Relaxed structures from a DFT study of an O vacancy near the interface of SiO2 on the polar faces of GaN

They can include metastable forms and reference structures, such as a clean host or a free molecule. Learned potentials proposed many of the starting structures, and made any amorphous part.

A reaction's end (FGa79H7N75O72Si33), relaxed in r2SCAN:
267
Lattice="11.4786 0 0 -0.4415 11.4701 0 0.483 -0.349 25.1699" pbc="T T T"
N 2.306 8.833 0.401
N 8.482 7.221 0.529
N 3.207 5.789 0.572
N 4.586 11.123 0.596
N 9.349 4.183 0.686
N 6.219 4.898 0.723
N 0.099 6.454 0.724
N 1.871 0.443 0.843
N 5.483 8.065 0.75
N 10.703 9.558 0.845
N 10.306 1.194 0.914
N 7.175 1.937 0.896
N 4.079 2.739 0.938
N 0.98 3.454 0.88
N 7.729 10.38 0.861
Ga 1.865 7.053 1.233
Ga 4.075 9.36 1.213
Ga 3.699 0.894 1.33
Ga 7.992 5.441 1.258
Ga 4.965 6.229 1.316
Ga 10.264 7.727 1.271
Ga 1.026 10.076 1.323
Ga 6.746 0.124 1.388
Ga 8.96 2.434 1.436
Ga 2.739 4.04 1.379
Ga 11.093 4.722 1.379
Ga 7.245 8.577 1.378
Ga 0.558 1.696 1.51
Ga 5.853 3.201 1.51
Ga 9.46 10.899 1.513
N 8.045 5.503 3.249
N 1.891 7.047 3.224
N 4.082 9.325 3.213
N 6.743 0.126 3.347
N 3.668 0.898 3.316
N 2.759 3.997 3.33
N 11.127 4.723 3.331
N 4.968 6.266 3.275
N 10.249 7.777 3.256
N 7.2 8.548 3.314
N 1.018 10.067 3.281
N 0.578 1.676 3.429
N 8.94 2.44 3.389
N 5.855 3.2 3.424
N 9.416 10.851 3.432
Ga 3.209 5.778 3.934
Ga 0.117 6.521 3.902
Ga 5.407 8.053 3.908
Ga 2.344 8.811 3.924
Ga 1.908 0.377 3.965
Ga 10.281 1.178 4.032
Ga 7.176 1.909 4.006
Ga 4.067 2.692 3.981
Ga 0.997 3.48 3.983
Ga 9.356 4.243 3.967
Ga 6.296 5.009 3.962
Ga 8.507 7.259 3.95
Ga 10.738 9.541 3.955
Ga 7.632 10.33 3.989
Ga 4.532 11.088 3.955
N 1.89 0.379 5.919
N 7.164 1.918 5.943
N 4.067 2.696 5.937
N 0.994 3.464 5.919
N 9.36 4.245 5.917
N 6.294 5.006 5.915
N 3.223 5.764 5.883
N 0.124 6.521 5.876
N 8.502 7.274 5.909
N 5.419 8.05 5.886
N 2.345 8.825 5.888
N 10.743 9.556 5.907
N 7.63 10.328 5.939
N 4.538 11.091 5.92
N 10.279 1.166 5.977
Ga 8.929 2.453 6.541
Ga 5.847 3.22 6.548
Ga 11.142 4.73 6.526
Ga 1.902 7.036 6.503
Ga 10.268 7.788 6.541
Ga 6.746 0.132 6.572
Ga 3.646 0.896 6.552
Ga 0.591 1.674 6.563
Ga 2.745 3.996 6.551
Ga 8.043 5.508 6.593
Ga 4.977 6.274 6.567
Ga 7.181 8.547 6.569
Ga 4.107 9.31 6.567
Ga 1.013 10.079 6.575
Ga 9.411 10.82 6.553
N 1.926 7.041 8.431
N 6.758 0.136 8.529
N 3.64 0.899 8.506
N 0.603 1.665 8.522
N 8.915 2.45 8.469
N 5.838 3.226 8.498
N 2.715 4.008 8.494
N 11.136 4.71 8.473
N 4.984 6.27 8.533
N 10.259 7.793 8.495
N 7.192 8.553 8.537
N 4.123 9.312 8.544
N 9.431 10.807 8.502
N 8.026 5.504 8.558
N 1.013 10.087 8.554
Ga 10.264 1.171 9.018
Ga 0.157 6.515 9.001
Ga 7.157 1.946 9.134
Ga 4.045 2.726 9.065
Ga 9.368 4.217 9.131
Ga 2.332 8.79 9.142
Ga 4.54 11.127 9.128
Ga 1.904 0.393 9.227
Ga 0.973 3.456 9.185
Ga 6.258 4.98 9.24
Ga 3.211 5.769 9.178
Ga 8.507 7.28 9.2
Ga 5.455 8.024 9.207
Ga 10.745 9.539 9.21
Ga 7.669 10.337 9.171
N 10.229 1.181 10.896
N 0.223 6.518 10.866
N 3.984 2.756 10.951
N 7.12 1.953 11.084
N 9.353 4.203 11.071
N 3.224 5.762 11.102
N 2.37 8.794 11.092
N 7.736 10.364 11.12
N 4.531 11.147 11.114
N 0.898 3.427 11.211
N 8.506 7.267 11.18
N 5.482 8.047 11.231
N 1.925 0.403 11.286
N 6.213 4.952 11.254
N 10.789 9.483 11.253
Ga 4.124 9.336 11.486
Ga 11.103 4.839 11.605
Ga 6.796 0.156 11.706
Ga 3.744 1.045 11.743
Ga 0.431 1.571 11.706
Ga 8.918 2.413 11.669
Ga 5.716 3.116 11.732
Ga 10.347 7.591 11.671
Ga 9.535 10.904 11.683
Ga 2.715 3.997 11.797
Ga 8.014 5.446 11.772
Ga 1.891 6.995 11.788
Ga 7.268 8.615 11.893
Ga 1.094 10.031 11.919
Ga 4.911 6.263 11.961
O 10.631 6.04 13.057
O 10.959 0.324 13.19
O 4.879 2.045 13.214
H 2.728 3.939 13.322
H 1.68 6.932 13.297
O 6.646 -0.157 13.45
O 8.939 1.991 13.435
O 8.18 5.308 13.563
O 7.401 8.94 13.688
O 1.483 9.775 13.664
O 4.806 6.365 13.788
Si 9.604 5.579 14.245
Si 9.825 0.929 14.257
Si 7.073 10.361 14.41
Si 4.962 2.426 14.818
O 8.5 11.122 14.756
O 6.065 3.637 14.875
O 3.183 8.084 14.903
Si 2.396 9.498 14.947
O 10.138 4.248 14.965
O 3.549 10.652 14.976
Si 3.945 6.674 15.121
O 3.515 2.919 15.345
O 2.825 5.493 15.334
O 9.631 6.829 15.276
O 10.588 1.681 15.469
O 0.985 3.51 15.684
O 6.105 10.244 15.721
O 5.436 1.204 15.756
Si 10.897 3.207 15.936
Si 2.496 4.029 15.941
O 7.384 5.838 16.037
Si 4.742 11.085 15.993
Si 6.785 4.312 16.166
O 1.539 9.556 16.303
Si 8.53 6.945 16.443
O 4.805 6.79 16.533
O 7.909 3.289 16.706
O 8.192 8.522 16.657
O 10.505 9.872 16.864
O 5.63 4.444 17.302
O 10.357 3.353 17.475
O 2.62 4.115 17.529
Si 0.5 9.584 17.512
Si 9.024 9.65 17.492
O 4.236 10.804 17.505
O 8.112 10.975 17.684
Si 5.285 5.94 17.852
O 9.131 6.475 17.871
Si 8.827 3.204 18.05
O 0.53 8.157 18.302
O 0.925 10.78 18.539
O 6.616 6.435 18.686
O 8.581 1.821 18.831
Si 2.761 4.874 18.93
O 4.074 5.831 18.912
Si 4.881 -0.178 19.038
Si 8.013 0.319 18.996
O 9.372 9.192 19.015
O 8.364 4.365 19.091
Si 8.149 5.975 19.066
O 6.423 0.28 19.151
O 1.476 5.81 19.228
O 3.992 1.157 19.297
Si 0.999 7.309 19.605
O 2.931 3.667 19.974
O 4.034 10.05 20.031
Si 1.194 -0.13 20.057
O 1.619 1.422 20.243
Si 3.108 2.099 20.288
O 2.258 8.078 20.262
O 8.15 11.082 20.342
Si 9.43 10.104 20.362
O 8.611 6.62 20.466
O 10.698 11.095 20.481
O 11.237 7.148 20.653
Si 2.868 9.399 20.967
O 1.698 10.514 21.073
Si 9.778 7.372 21.303
O 9.474 8.956 21.484
O 3.891 2.157 21.699
O 5.398 0.039 22.301
O 3.202 8.967 22.514
Si 4.796 1.433 22.801
F 3.306 6.409 22.802
O 9.692 6.782 22.835
O 4.934 4.593 23.384
O 5.679 8.923 23.4
O 10.958 4.589 23.481
O 1.083 7.556 23.548
O 9.75 2.186 23.622
O 5.937 2.259 23.607
O 8.305 4.335 23.588
O 1.118 1.18 23.719
O 7.057 6.556 23.686
O 7.771 -0.253 23.817
O 2.146 4.559 23.804
Si 2.203 8.677 23.778
O 8.298 8.655 23.846
O 9.912 10.648 23.83
Ga 5.589 10.677 23.768
O 3.693 0.896 23.932
Ga 6.55 4.019 23.949
Si 3.593 5.241 23.888
Ga 0.742 5.778 23.941
O 1.502 10.15 23.89
Si 9.735 3.732 24.025
Si 8.588 7.084 23.965
Ga 10.86 0.888 24.112
H 4.633 6.866 24.117
Si 5.868 7.575 24.166
Si 2.269 0.226 24.253
Si 8.447 10.188 24.263
H 7.639 1.553 25.039
H 1.487 3.103 25.023
H 11.128 9.334 24.999
H 4.684 2.396 25.093

A reaction's end (FGa79H7N75O72Si33), relaxed in HSE06:
267
Lattice="11.4786 0 0 -0.4415 11.4701 0 0.483 -0.349 25.1699" pbc="T T T"
N 2.297 8.861 0.403
N 8.477 7.246 0.513
N 4.588 11.127 0.628
N 9.417 4.22 0.714
N 6.269 4.915 0.725
N 3.258 5.807 0.734
N 0.138 6.523 0.746
N 1.034 3.508 0.849
N 5.427 8.018 0.752
N 10.719 9.609 0.837
N 7.728 10.38 0.845
N 1.901 0.497 0.853
N 10.324 1.224 0.908
N 7.213 1.947 0.89
N 4.135 2.756 0.976
Ga 4.08 9.359 1.22
Ga 8.027 5.464 1.251
Ga 1.896 7.093 1.283
Ga 10.267 7.777 1.267
Ga 7.207 8.574 1.334
Ga 1.04 10.123 1.322
Ga 6.761 0.139 1.381
Ga 3.732 0.92 1.364
Ga 8.987 2.468 1.435
Ga 2.796 4.047 1.408
Ga 11.149 4.778 1.372
Ga 5.034 6.214 1.421
Ga 0.574 1.742 1.504
Ga 5.906 3.227 1.505
Ga 9.458 10.926 1.492
N 4.094 9.339 3.227
N 6.76 0.145 3.343
N 3.688 0.918 3.338
N 11.161 4.753 3.328
N 8.072 5.523 3.254
N 1.909 7.076 3.265
N 10.26 7.805 3.254
N 7.202 8.564 3.289
N 1.034 10.097 3.28
N 0.592 1.706 3.421
N 8.961 2.465 3.387
N 5.884 3.218 3.429
N 2.779 4.01 3.355
N 5.003 6.274 3.35
N 9.425 10.875 3.416
Ga 0.13 6.552 3.909
Ga 8.515 7.285 3.939
Ga 5.424 8.075 3.926
Ga 2.357 8.842 3.94
Ga 10.749 9.57 3.945
Ga 1.921 0.405 3.964
Ga 10.296 1.198 4.022
Ga 7.198 1.925 4.003
Ga 4.097 2.713 3.989
Ga 1.017 3.504 3.992
Ga 9.386 4.268 3.959
Ga 6.336 5.015 3.988
Ga 3.225 5.794 3.954
Ga 7.644 10.341 3.971
Ga 4.552 11.102 3.957
N 1.902 0.4 5.917
N 7.182 1.933 5.941
N 4.087 2.714 5.945
N 1.008 3.481 5.926
N 9.38 4.263 5.913
N 6.317 5.018 5.934
N 3.235 5.781 5.9
N 0.133 6.542 5.881
N 8.513 7.294 5.904
N 5.433 8.07 5.9
N 2.357 8.847 5.9
N 10.755 9.577 5.899
N 7.644 10.341 5.927
N 4.553 11.107 5.923
N 10.294 1.182 5.969
Ga 3.66 0.913 6.546
Ga 8.946 2.47 6.532
Ga 11.156 4.749 6.525
Ga 1.912 7.055 6.505
Ga 10.277 7.809 6.535
Ga 9.422 10.838 6.541
Ga 6.763 0.146 6.562
Ga 0.602 1.692 6.56
Ga 5.867 3.232 6.552
Ga 2.76 4.011 6.553
Ga 8.064 5.526 6.592
Ga 4.993 6.288 6.567
Ga 7.196 8.564 6.567
Ga 4.12 9.328 6.572
Ga 1.022 10.1 6.572
N 1.932 7.055 8.434
N 6.771 0.148 8.52
N 3.649 0.912 8.5
N 0.613 1.679 8.519
N 8.927 2.463 8.461
N 5.851 3.238 8.501
N 2.726 4.02 8.494
N 11.147 4.726 8.471
N 4.995 6.282 8.532
N 10.268 7.809 8.491
N 7.204 8.567 8.535
N 4.133 9.324 8.549
N 1.021 10.103 8.548
N 9.44 10.821 8.493
N 8.039 5.519 8.557
Ga 10.274 1.183 9.008
Ga 0.162 6.53 8.998
Ga 7.17 1.957 9.123
Ga 4.056 2.738 9.056
Ga 9.379 4.229 9.122
Ga 2.337 8.805 9.135
Ga 4.552 11.143 9.115
Ga 1.914 0.406 9.218
Ga 0.982 3.471 9.176
Ga 6.269 4.994 9.234
Ga 3.221 5.782 9.171
Ga 8.517 7.293 9.194
Ga 5.467 8.033 9.2
Ga 10.753 9.555 9.2
Ga 7.679 10.351 9.161
N 10.239 1.191 10.887
N 3.991 2.765 10.941
N 0.22 6.527 10.866
N 7.128 1.961 11.074
N 9.359 4.211 11.06
N 3.229 5.774 11.095
N 2.376 8.808 11.084
N 7.745 10.376 11.111
N 4.537 11.157 11.097
N 0.901 3.438 11.199
N 8.512 7.276 11.176
N 5.486 8.056 11.224
N 10.794 9.495 11.241
N 1.933 0.412 11.28
N 6.217 4.962 11.251
Ga 4.131 9.348 11.455
Ga 11.105 4.848 11.598
Ga 6.8 0.165 11.69
Ga 3.751 1.053 11.726
Ga 0.442 1.584 11.681
Ga 8.925 2.421 11.655
Ga 5.722 3.123 11.712
Ga 10.35 7.606 11.656
Ga 9.542 10.916 11.67
Ga 2.719 4.006 11.777
Ga 8.022 5.452 11.762
Ga 1.896 7.007 11.773
Ga 7.272 8.628 11.877
Ga 1.098 10.039 11.912
Ga 4.912 6.272 11.958
O 10.63 6.026 13.062
O 10.948 0.33 13.18
O 4.872 2.037 13.198
H 2.727 3.937 13.307
H 1.673 6.937 13.285
O 6.635 -0.155 13.43
O 8.946 2.001 13.419
O 8.186 5.284 13.551
O 7.396 8.954 13.67
O 1.471 9.757 13.657
O 4.772 6.37 13.789
Si 9.815 0.931 14.242
Si 9.598 5.568 14.242
Si 7.062 10.369 14.388
O 8.482 11.133 14.737
Si 4.933 2.393 14.805
O 6.035 3.601 14.893
O 3.125 8.044 14.933
Si 2.362 9.466 14.95
O 10.121 4.257 15.005
O 3.532 10.599 14.987
Si 3.903 6.644 15.122
O 3.476 2.88 15.306
O 2.797 5.451 15.315
O 9.585 6.821 15.269
O 10.558 1.677 15.469
O 5.386 1.17 15.747
O 0.955 3.484 15.707
O 6.1 10.239 15.699
Si 2.474 3.99 15.923
Si 10.868 3.193 15.953
O 7.326 5.825 16.017
Si 4.724 11.047 15.99
Si 6.745 4.299 16.17
O 1.49 9.539 16.294
Si 8.482 6.914 16.43
O 4.748 6.744 16.547
O 7.882 3.305 16.733
O 8.157 8.485 16.691
O 10.464 9.842 16.86
O 5.603 4.415 17.315
O 10.32 3.316 17.497
O 2.64 4.063 17.504
Si 0.457 9.546 17.503
Si 8.992 9.624 17.501
O 4.249 10.744 17.506
O 8.088 10.952 17.699
O 9.077 6.391 17.845
Si 5.232 5.9 17.865
Si 8.793 3.175 18.064
O 0.475 8.106 18.271
O 0.885 10.735 18.534
O 6.572 6.397 18.692
O 8.508 1.803 18.847
Si 2.722 4.803 18.916
O 4.031 5.768 18.93
Si 4.861 -0.252 19.044
Si 7.983 0.281 19.013
O 9.352 9.176 19.02
Si 8.105 5.96 19.062
O 6.401 0.2 19.192
O 8.327 4.328 19.153
O 1.413 5.724 19.166
O 3.98 1.089 19.273
Si 0.959 7.229 19.549
O 2.859 3.584 19.944
O 3.999 9.98 20.037
Si 1.19 -0.211 20.068
O 2.268 7.957 20.147
O 1.673 1.309 20.327
Si 3.138 2.038 20.292
O 8.595 6.616 20.44
Si 9.425 10.087 20.365
O 8.146 11.065 20.354
O 10.681 11.086 20.478
H 7.465 3.869 20.628
O 11.222 7.096 20.634
Si 2.83 9.255 20.922
O 1.629 10.326 21.039
F 6.797 3.902 21.287
Si 9.767 7.349 21.294
O 9.487 8.933 21.474
O 4.004 2.164 21.639
O 5.292 0.017 22.422
O 3.129 8.712 22.442
Si 4.855 1.503 22.828
O 9.642 6.757 22.815
O 4.914 4.572 23.485
O 2.519 5.71 23.499
O 5.48 8.827 23.511
O 6.053 2.297 23.572
O 9.848 2.3 23.6
O 11.178 4.639 23.595
O 0.861 7.862 23.623
O 8.441 4.485 23.681
O 6.978 6.55 23.68
O 7.721 -0.315 23.791
O 1.121 1.226 23.755
O 8.268 8.642 23.814
Si 2.188 8.743 23.779
O 1.774 10.304 23.813
Ga 5.55 10.599 23.809
O 9.873 10.691 23.82
Ga 6.631 4.083 23.853
Si 8.518 7.059 23.945
O 3.693 1.173 23.976
Ga 0.784 6.047 23.952
Ga 10.855 0.919 24.107
Si 9.868 3.829 24.064
Si 3.986 5.694 24.117
Si 5.631 7.403 24.165
Si 8.426 10.166 24.245
Si 2.344 0.361 24.273
H 7.649 1.581 25.036
H 1.495 3.077 25
H 11.149 9.339 24.989
H 4.699 2.426 25.132

A reaction's end (FGa79H7N75O72Si33), relaxed in HSE06:
267
Lattice="11.4786 0 0 -0.4415 11.4701 0 0.483 -0.349 25.1699" pbc="T T T"
N 2.314 8.836 0.41
N 8.491 7.231 0.533
N 3.212 5.791 0.589
N 4.591 11.128 0.61
N 9.356 4.19 0.695
N 6.224 4.903 0.73
N 0.106 6.46 0.737
N 5.493 8.07 0.766
N 1.88 0.448 0.855
N 10.311 1.2 0.924
N 7.181 1.942 0.908
N 4.086 2.742 0.947
N 0.987 3.461 0.892
N 10.711 9.566 0.855
N 7.735 10.383 0.877
Ga 1.871 7.059 1.242
Ga 4.083 9.364 1.219
Ga 3.707 0.899 1.343
Ga 7.997 5.448 1.258
Ga 4.972 6.234 1.322
Ga 10.272 7.735 1.278
Ga 1.034 10.081 1.327
Ga 6.751 0.13 1.398
Ga 8.965 2.441 1.443
Ga 2.746 4.04 1.392
Ga 11.099 4.729 1.387
Ga 7.253 8.58 1.387
Ga 0.564 1.702 1.514
Ga 5.858 3.206 1.516
Ga 9.468 10.906 1.519
N 1.897 7.052 3.231
N 4.087 9.329 3.219
N 3.674 0.903 3.325
N 2.764 4.002 3.339
N 11.132 4.729 3.337
N 8.05 5.509 3.25
N 4.973 6.271 3.28
N 10.255 7.782 3.262
N 7.207 8.552 3.32
N 1.024 10.072 3.286
N 6.748 0.131 3.355
N 0.583 1.681 3.432
N 8.945 2.447 3.394
N 5.86 3.206 3.429
N 9.421 10.857 3.437
Ga 3.214 5.783 3.938
Ga 0.123 6.527 3.905
Ga 5.412 8.058 3.911
Ga 2.349 8.817 3.928
Ga 1.912 0.382 3.966
Ga 10.287 1.184 4.033
Ga 7.181 1.915 4.008
Ga 4.073 2.697 3.985
Ga 1.002 3.485 3.986
Ga 9.36 4.25 3.968
Ga 6.301 5.015 3.963
Ga 8.513 7.264 3.953
Ga 10.744 9.547 3.957
Ga 7.638 10.335 3.991
Ga 4.537 11.092 3.958
N 1.894 0.384 5.919
N 7.168 1.924 5.944
N 4.071 2.701 5.939
N 0.997 3.469 5.92
N 9.364 4.251 5.917
N 6.298 5.012 5.915
N 3.226 5.77 5.885
N 0.127 6.527 5.877
N 8.506 7.279 5.91
N 5.423 8.055 5.888
N 2.349 8.83 5.889
N 10.747 9.561 5.907
N 7.634 10.333 5.939
N 4.541 11.096 5.922
N 10.283 1.171 5.977
Ga 3.649 0.901 6.549
Ga 8.933 2.458 6.537
Ga 5.851 3.226 6.545
Ga 2.748 4.002 6.548
Ga 11.145 4.735 6.524
Ga 1.905 7.041 6.502
Ga 10.271 7.793 6.54
Ga 9.415 10.825 6.549
Ga 6.75 0.137 6.567
Ga 0.595 1.679 6.56
Ga 8.046 5.513 6.591
Ga 4.98 6.279 6.564
Ga 7.185 8.552 6.566
Ga 4.111 9.315 6.566
Ga 1.016 10.084 6.572
N 1.926 7.045 8.429
N 6.761 0.141 8.522
N 3.641 0.904 8.501
N 0.606 1.67 8.518
N 8.918 2.455 8.464
N 5.84 3.232 8.495
N 2.717 4.012 8.49
N 11.138 4.716 8.469
N 4.987 6.274 8.528
N 10.261 7.798 8.492
N 7.195 8.558 8.532
N 4.126 9.316 8.543
N 1.015 10.092 8.547
N 9.434 10.811 8.497
N 8.027 5.51 8.554
Ga 10.267 1.175 9.008
Ga 0.157 6.519 8.996
Ga 7.159 1.951 9.124
Ga 4.048 2.731 9.056
Ga 9.369 4.223 9.123
Ga 2.332 8.796 9.134
Ga 4.543 11.134 9.117
Ga 1.906 0.397 9.219
Ga 0.974 3.462 9.178
Ga 6.26 4.986 9.236
Ga 3.213 5.774 9.171
Ga 8.508 7.285 9.194
Ga 5.459 8.026 9.199
Ga 10.748 9.544 9.204
Ga 7.671 10.343 9.161
N 10.232 1.187 10.884
N 3.985 2.761 10.94
N 0.219 6.521 10.862
N 7.121 1.959 11.072
N 9.353 4.209 11.061
N 3.225 5.767 11.094
N 2.371 8.802 11.082
N 7.739 10.372 11.109
N 4.531 11.152 11.101
N 0.894 3.432 11.2
N 6.213 4.958 11.25
N 8.506 7.273 11.173
N 5.482 8.053 11.22
N 10.79 9.488 11.243
N 1.927 0.407 11.277
Ga 4.125 9.342 11.46
Ga 11.1 4.845 11.598
Ga 6.796 0.162 11.69
Ga 3.744 1.049 11.724
Ga 0.433 1.576 11.688
Ga 8.919 2.417 11.652
Ga 5.716 3.121 11.719
Ga 10.345 7.598 11.66
Ga 9.537 10.91 11.667
Ga 2.713 4 11.781
Ga 8.017 5.452 11.765
Ga 1.892 7.002 11.773
Ga 7.267 8.625 11.879
Ga 1.095 10.035 11.913
Ga 4.91 6.27 11.955
O 10.624 6.044 13.051
O 10.956 0.332 13.171
O 4.872 2.061 13.204
H 2.721 3.934 13.311
H 1.674 6.941 13.287
O 6.642 -0.144 13.432
O 8.95 2.001 13.415
O 8.186 5.309 13.555
O 7.393 8.961 13.669
O 1.492 9.769 13.655
O 4.783 6.384 13.781
Si 9.826 0.936 14.238
Si 9.603 5.58 14.241
Si 7.068 10.377 14.391
O 8.495 11.136 14.731
Si 4.948 2.424 14.811
O 6.053 3.628 14.89
O 3.153 8.068 14.93
O 10.142 4.254 14.966
Si 2.382 9.487 14.951
O 3.544 10.627 14.987
Si 3.929 6.665 15.121
O 3.501 2.914 15.335
O 2.817 5.48 15.322
O 9.617 6.822 15.28
O 10.587 1.684 15.45
O 5.409 1.196 15.741
O 0.977 3.504 15.692
O 6.107 10.257 15.704
Si 10.89 3.204 15.933
Si 2.487 4.023 15.937
O 7.376 5.821 16.042
Si 4.737 11.078 15.989
Si 6.776 4.299 16.178
O 1.51 9.561 16.294
Si 8.519 6.927 16.448
O 4.793 6.765 16.532
O 7.9 3.279 16.716
O 8.179 8.501 16.674
O 10.485 9.85 16.865
O 5.628 4.431 17.316
O 10.346 3.336 17.47
O 2.618 4.118 17.521
Si 0.481 9.575 17.508
Si 9.008 9.632 17.5
O 4.252 10.8 17.506
O 8.099 10.956 17.694
Si 5.279 5.926 17.856
O 9.119 6.453 17.872
Si 8.821 3.19 18.053
O 0.532 8.152 18.3
O 0.896 10.777 18.528
O 6.61 6.417 18.691
O 8.575 1.806 18.829
Si 2.757 4.864 18.927
O 4.069 5.817 18.915
Si 4.881 -0.188 19.039
Si 8.007 0.307 19
O 9.368 9.187 19.02
O 8.363 4.349 19.098
Si 8.142 5.957 19.069
O 6.42 0.268 19.167
O 1.473 5.8 19.227
O 3.992 1.146 19.294
Si 0.996 7.299 19.6
Si 1.183 -0.14 20.048
O 2.923 3.65 19.961
O 4.025 10.044 20.03
O 1.623 1.405 20.241
Si 3.108 2.086 20.282
O 2.258 8.06 20.257
O 8.148 11.076 20.345
Si 9.426 10.1 20.363
O 8.612 6.608 20.463
O 10.691 11.092 20.481
O 11.233 7.143 20.648
Si 2.857 9.385 20.959
O 1.681 10.488 21.052
Si 9.774 7.367 21.297
O 9.471 8.949 21.48
O 3.893 2.149 21.69
O 5.402 0.049 22.324
O 3.188 8.964 22.507
Si 4.794 1.442 22.806
O 9.684 6.793 22.833
F 3.307 6.435 22.866
O 4.933 4.607 23.397
O 5.662 8.927 23.428
O 10.955 4.612 23.497
O 9.769 2.201 23.631
O 5.926 2.276 23.609
O 8.308 4.335 23.604
O 1.083 7.566 23.571
O 1.121 1.176 23.742
O 7.065 6.565 23.698
O 7.774 -0.249 23.844
O 2.151 4.566 23.821
Si 2.209 8.678 23.785
Ga 5.594 10.682 23.782
O 3.693 0.912 23.939
Si 3.596 5.243 23.917
O 8.288 8.664 23.857
O 1.524 10.156 23.904
O 9.909 10.653 23.854
Si 9.741 3.743 24.036
Ga 6.551 4.028 23.953
Ga 0.751 5.785 23.955
Si 8.592 7.095 23.971
Ga 10.863 0.892 24.121
H 4.656 6.856 24.147
Si 5.879 7.581 24.184
Si 2.279 0.231 24.268
Si 8.448 10.192 24.284
H 1.497 3.115 25.036
H 11.136 9.342 25.011
H 7.645 1.555 25.054
H 4.689 2.393 25.104
